Simulation summary

| compound | space group | system | method | result |
|---|---|---|---|---|
| C3 S8 | P1̄, no. 2 | at 1 gigapascals | PBEsol+D3 | harmonic average of the effective mass of holes over crystal directions 1.211 mₑ |
| Co6 Ni1 Pd1 | Pm, no. 6 | Pm-ordered, unlike-pair fraction 56% | hybrid DFT (HSE06) | computed band gap 0.00 eV |
| KBi2NbO6 | C2/m | - | SevenNet-0 (machine-learned potential) | volume per atom 16.4 Å3/atom |
| S1 Se1 Zr1 | Pmn2₁, no. 31 | - | DFT (LDA) | harmonic average of the effective mass of holes over crystal directions 0.271 mₑ |